the reaction SiF* → F* + Si* on Si-terminated tetragonal WSi2(112) precovered with 4.8 Cl per nm² (1.24 nm² cell) was studied in rev-vdW-DF2 (remark: this method missed its lab check on clean surfaces' barriers; the surface itself rearranges; the layer rearranges into a higher form than its reference, and a lower one may exist), where its reverse activation barrier from the separately adsorbed products equals 1.30 eV.